Simulation summary

near-interface oxygen vacancy in a-Al2O3/a-InGa3Zn2O8 (1.9 Å deep in the a-Al2O3 layer measured from interface 1, bonded to 2 Al and 1 Ga) was studied in HISS (remark: one site in one model; one charge is only metastable; a nearby site is lower; a lower state of another sort isn't counted; a lower structure may be missing; the same calculation in HSE06 missed its lab check), where its transition level above valence band of amorphous InGa3Zn2O8 (+2/+1) equals 4.08 eV and its transition level above valence band of amorphous InGa3Zn2O8 (+2/0) equals 3.87 eV.